Calculations on orthorhombic lutetium monosilicide (space group Cmcm) with r2SCAN yield a formation energy of -0.85 eV/atom.

Calculations on trigonal ZnGaSbTe (space group P3m1) with HSE06 yield a calculated band gap of 0.82 eV.

Calculations on GeSiH2F6 (space group R3m) with rev-vdW-DF2 yield a formation energy of -2.12 eV/atom.

Calculations on ScTeI (space group Pmmn) with r²SCAN+rVV10 yield a volume of 33.6 Å³/atom.